First-principles data

1. C16H18ClNO2S [No. 2]: r²SCAN+rVV10 mean Bader basin volume (C) 9.5 Å³, mean Bader basin volume (H) 6.4 Å³, mean Bader basin volume (O) 17.3 Å³, mean Bader basin volume (N) 12.9 Å³, mean Bader basin volume (S) 14.5 Å³, mean Bader basin volume (Cl) 29.8 Å³